We ran DFT (r2SCAN) on monoclinic SrPdIn4 (100) (P21/m) (8.8 Å thick layer) and found that its surface energy σ is 0.81 J m⁻².

When the (11-20) surface of KCdBiCl6 (P312) (13.8 Å film) is calculated with DFT (r2SCAN), the surface energy σ is 0.22 J m⁻².

When arsenopyrite-type iridium pernitride (010) (7.3 Å thick layer) is calculated with DFT (LDA) (remark: doubtful: it includes the strain energy of another functional's geometry), the surface energy σ is 2.98 J m⁻².

We ran rev-vdW-DF2 on rhombohedral cesium dibromoiodide (11-20) (R-3m) (12.8 Å thick layer) (remark: doubtful: it includes the strain energy of another functional's geometry) and found that its surface energy σ is 0.16 J m⁻².

We ran hybrid DFT (HSE06) on tetragonal Ti5MoZn4 (110) (P4/mmm) (4.5 Å thick layer) (remark: doubtful: it includes the strain energy of another functional's geometry) and found that its surface energy σ is 1.95 J m⁻².

When orthorhombic CuZn3Ga (010) (Cmcm) (17.2 Å thick layer) is calculated with DFT (LDA) (remark: doubtful: it includes the strain energy of another functional's geometry), the surface energy σ is 1.59 J m⁻².

When orthorhombic Mg2ZnS2Se (100) (Cmc21) (17.9 Å thick layer) is calculated with PET-MAD-S 1.6+D3(BJ) (machine-learned potential), the surface energy σ is 0.77 J m⁻².

When tetragonal Hf4MnRh3 (110) (P4/mmm) (4.5 Å thick layer) is calculated with hybrid DFT (HSE06) (remark: doubtful: it includes the strain energy of another functional's geometry), the surface energy σ is 1.51 J m⁻².